Crystal, Space group, Case, observed, Functional, Remark, Result
U2Nb, P6/mmm, -, -, r2SCAN meta-GGA, -, calculated band gap 0.0 eV
BaHgGeSe4, Ama2, -, "density 5.812 g/cm³ (orthorhombic, 153 K, X-ray density)", r2SCAN+rVV10, -, ρ 5.77 g cm⁻³; energy above the lowest-energy combination of other phases -9 meV per atom; cohesive energy 3.50 eV/atom
UPtAs, Cc, -, -, r2SCAN meta-GGA, the crystal is unstable, energy released on reaction with ice 2.18 eV per molecule
monoclinic copper(II) fluoride, -, -, -, r2SCAN+rVV10, -, current spin polarization along the optimal direction 0.0 %; maximum altermagnetic spin splitting 0.00 eV; average altermagnetic (AM) splitting of opposite-spin bands 0.000 eV; energy by which the lowest altermagnetic ordering is favored over its best non-AM competitor -5.6 meV per magnetic atom
PdB, P63/mmc, (11-20) surface, -, r2SCAN meta-GGA, -, surface energy per unit area 1.2 J/m2
Cs2CeBr6, Fm-3m, -, -, r2SCAN meta-GGA, -, V/N 39 Å³/atom
RbCoO2, I-42d, -, "RbCoO2 (orthorhombic, Pbca): density 4.46 g/cm³ (powder, directly measured, not X-ray density)", HSE06 hybrid DFT, -, calculated minimum direct energy gap 2.84 eV; ρ 4.50 g cm⁻³
TiFe2Ni, F-43m, -, -, r2SCAN meta-GGA, -, V/N 12 Å³/atom
Rb2Hg2PdBr8, C2/m, -, -, DFT (PBE), -, magnetization M 0.0 μ_B/atom
Cs2Co2S2Cl, I4/mmm, -, -, r2SCAN+rVV10, -, ρ 4.81 g cm⁻³; cohesive energy 3.90 eV/atom; electronic DOS g(EF) 0.344 per eV per atom
MgZn(CN2)2, C2/m, -, -, HSE06 hybrid DFT, -, formation enthalpy -0.3 eV/atom
pyrochlore Hg2Nb2O7, -, -, -, r2SCAN meta-GGA, -, ρ 8.06 g cm⁻³; energy above the lowest-energy combination of other phases -11 meV per atom; cohesive energy 5.06 eV/atom
Rb2AuAs, Cmcm, -, -, DFT (PBE), -, calculated band gap 1.0 eV
CaSnS2, P4/nmm, -, -, "HSE06, on r2SCAN+rVV10's cells", -, HSE06 bandgap shift for an in-plane strain of +1% 83 meV
NiMn2VO6, P1, -, -, r2SCAN+U+rVV10, -, V/N 10 Å³/atom
Th2Pt2In, P4/mbm, -, -, r2SCAN meta-GGA, -, calculated band gap 0.0 eV
LiLu2O3(OH), Pm, -, -, PBE0, -, magnetization M 0.0 μ_B/atom
Hg3Ga4Se9, P1, -, -, an optimally tuned hybrid with spin-orbit coupling, -, calculated band gap 1.8 eV
K2BaI4, Cc, -, -, r2SCAN+rVV10, -, V/N 41 Å³/atom
Nb3Mn2Ge3O, P63/mcm, -, -, r2SCAN meta-GGA, -, V/N 14 Å³/atom
tantalum tetrachloride (TaCl4), Immm, -, "TaCl4 (phase not stated): formation enthalpy -169.5 kcal/mol, or -1.47 eV/atom (298 K)", DFT (PBE), -, formation enthalpy -1.4 eV/atom
Ba8Ta3V3O23, R3m, -, -, r2SCAN meta-GGA, -, magnetization M 0.0 μ_B/atom
Hf4B2Te3, R3m, -, -, r2SCAN+rVV10, -, formation enthalpy -0.8 eV/atom
CsBiF6, Fm-3m, -, -, r2SCAN meta-GGA, -, bulk modulus 10 GPa